Calculated properties

rev-vdW-DF2//r²SCAN+rVV10 run on bare α-quartz SiO2(0001), closed by siloxane bridges, etch step (*O)4Si + HF(g) + H2O(g) → (*O)3SiF + *OH + H2O(g) (HF breaking the Si-O back bond, with H2O as the proton's relay), periodic slab with a lateral area of 1.44 nm² (remark: not checked against measurements) finished: ΔE_ads of the co-adsorbed reactant pair (negative if favorable) = -0.75 eV, net energy change from separated reactants to separated products at the best site located = -1.07 eV
HSE06-D3(BJ)//r²SCAN+rVV10 with a ωB97M-V cluster correction run on germanium (100) surface in the 2×1 reconstruction with one hydrogen atom at each end of every dimer, etch step (*Ge)2(*GeH)GeH + HF(g) + NH3(g) → (*Ge)2(*GeH)GeF + H2(g) + NH3(g) (HF replacing H, with NH3 as the proton's relay), periodic slab with a lateral area of 1.28 nm² (remark: not checked against measurements) finished: ΔE_ads of the co-adsorbed reactant pair (negative if favorable) = -0.89 eV, reaction energy from separated reactants to separated products = -0.29 eV, reaction energy before product desorption (relative to isolated reactants) = -0.77 eV, ΔE for desorbing both volatile reaction products = 0.49 eV
HSE06-D3(BJ)//r²SCAN+rVV10 with a CCSD(T) cluster correction run on Si(111), with one H on each top Si atom, etch step (*Si)GeHCl2 + HF(g) + H2O(g) → *SiH + GeHCl2F(g) + H2O(g) (HF breaking the last Ge-Si back bond, with H2O as the proton's relay), 1.15 nm² cell (remark: not checked against measurements) finished: ΔE_ads of the co-adsorbed reactant pair (negative if favorable) = -0.70 eV, reaction energy from separated reactants to separated products = 0.18 eV, reaction energy before product desorption (relative to isolated reactants) = -0.33 eV, ΔE for desorbing both volatile reaction products = 0.51 eV
r²SCAN+rVV10 run on chlorine-covered rutile TiO2(110) with 2.6 on-top and 2.6 bridge-site Cl atoms per nm², etch step *TiCl2 + *O + HF(g) + H2O(g) → *TiCl2-F + *O-H + H2O(g) (HF splitting its H-F bond over TiCl2 and O, with H2O as the proton's relay), site with one Ti having initial d(Ti–O) = 1.83, 1.84, 1.96, 2.01 Å and d(Ti–Cl) = 2.47, 2.50 Å, cell area 1.15 nm² (remark: not checked against measurements; includes the strain of a crowded layer; sensitive to the slab's thickness) finished: pre-reaction coadsorption energy of both molecules, negative when bound = -2.33 eV
r²SCAN+rVV10 run on amorphous Al2O3 with an OH coverage of 7.2 nm⁻², etch step *Al + *OH + HCl(g) + H2O(g) → *Al-Cl + H2O(g) + H2O(g) (HCl turning OH into H2O, with H2O as the proton's relay), lateral cell area of 1.11 nm² (remark: not checked against measurements; one patch of a glass that a learned potential made; the surface is metastable, as it has a lower form) finished: pre-reaction coadsorption energy of both molecules, negative when bound = -1.50 eV
HSE06-D3(BJ)//r²SCAN+rVV10 with a CCSD(T) cluster correction run on β-Si3N4(0001) with 6.0 OH and 6.0 NH per nm², etch step (*N)SiF3 + HF(g) + H2O(g) → *NH + H2O(g) + SiF4(g) (HF breaking the last Si-N back bond, with H2O as the proton's relay; once the site has reacted with 2 HF), 1.50 nm² cell (remark: not checked against measurements; the surface is metastable, as it has a lower form) finished: ΔE_ads of the co-adsorbed reactant pair (negative if favorable) = -1.06 eV, reaction energy from separated reactants to separated products = -0.86 eV, reaction energy before product desorption (relative to isolated reactants) = -1.69 eV, ΔE for desorbing both volatile reaction products = 0.82 eV
RPBE//r²SCAN+rVV10 run on AlN(10-10) surface with one terminal Al-F bond per top-layer Al and one terminal N-H bond per top-layer N, etch step *AlF + *N + HF(g) + HF(g) → *AlF-F + *N-H + HF(g) (HF splitting its H-F bond over AlF and N, with a second HF as the proton's relay), periodic slab with a lateral area of 0.93 nm² (remark: not checked against measurements) finished: ΔE_ads of the co-adsorbed reactant pair (negative if favorable) = -0.32 eV, reaction energy from separated reactants to separated products = 0.69 eV, reaction energy before product desorption (relative to isolated reactants) = 0.55 eV, energy required to desorb the volatile reaction product = 0.14 eV
r²SCAN+rVV10 run on a-Si2N2O slab carrying 1.7 NH2, 3.4 OH and 3.4 NH per nm² of surface, etch step (*NH)(*O)SiF2 + HF(g) + HF(g) → (*O)SiF3···*NH2 + HF(g) (HF adding across the Si-N back bond, with a second HF as the proton's relay; once the site has reacted with 1 HF), at the Si initially coordinated to two F (1.58, 1.60 Å), one O (1.62 Å) and one N (1.68 Å), 1.18 nm² surface cell (remark: not checked against measurements; one patch of a glass that a learned potential made; one site of one small amorphous model; the surface is metastable, as it has a lower form) finished: ΔE_ads of the co-adsorbed reactant pair (negative if favorable) = -1.33 eV, net energy change from separated reactants to separated products at the best site located = -0.55 eV
RPBE//r²SCAN+rVV10 run on GaN(0001), with three Cl for every four top Ga atoms, etch step *GaCl2 + *N + HF(g) + H2O(g) → *GaCl2-F + *N-H + H2O(g) (HF splitting its H-F bond over GaCl2 and N, with H2O as the proton's relay), lateral cell area of 1.05 nm² (remark: not checked against measurements; other bonds change too; the polar slab has an unscreened field) finished: pre-reaction coadsorption energy of both molecules, negative when bound = -0.09 eV
HSE06-D3(BJ)//r²SCAN+rVV10 run on hydrogen-passivated Si0.5Ge0.5(100)-2×1 surface with a single H bonded to every dimer atom, etch step (*Ge)2Si(OH)2 + H2O(g) + H2O(g) → (*Ge)Si(OH)3 + *GeH + H2O(g) (H2O breaking the Si-Ge back bond, with a second H2O as the proton's relay; once the site has reacted with 1 H2O), central Si with r(Si–O) = 1.64, 1.65 Å and r(Si–Ge) = 2.38, 2.39 Å before reaction, scissile bond 2.38 Å, A_cell = 1.22 nm² (remark: not checked against measurements; one random arrangement of the alloy) finished: ΔE_ads of the co-adsorbed reactant pair (negative if favorable) = -1.03 eV, reaction energy from separated reactants to separated products = -0.61 eV, reaction energy before product desorption (relative to isolated reactants) = -0.87 eV, energy required to desorb the volatile reaction product = 0.26 eV
RPBE//r²SCAN+rVV10 run on 4H-SiC(0001), with one OH on each top Si atom, etch step (*C)3Si(OH) + HF(g) + H2O(g) → (*C)2SiF(OH) + *CH + H2O(g) (HF breaking the Si-C back bond, with H2O as the proton's relay), 0.98 nm² cell (remark: not checked against measurements; on the hexagonally stacked one of this polytype's two terraces) finished: ΔE_ads of the co-adsorbed reactant pair (negative if favorable) = -0.30 eV, reaction energy from separated reactants to separated products = 2.44 eV, net energy change from separated reactants to separated products at the best site located = 2.23 eV, reaction energy before product desorption (relative to isolated reactants) = 2.39 eV
r²SCAN+rVV10 run on amorphous InGaZnO4 with an OH coverage of 6.9 nm⁻², etch step *In + *OH + HF(g) + HF(g) → *In-F + HF(g) + H2O(g) (HF turning OH into H2O, with a second HF as the proton's relay, with its F going to In), lateral cell area of 1.16 nm² (remark: not checked against measurements; one patch of a glass that a learned potential made; the surface is metastable, as it has a lower form) finished: pre-reaction coadsorption energy of both molecules, negative when bound = -1.60 eV, reaction energy from the separated reactants to the separated products = -0.44 eV, ΔE from separated reactants to adsorbed products, prior to desorption = -1.87 eV, energy change on desorption of both gaseous products = 1.43 eV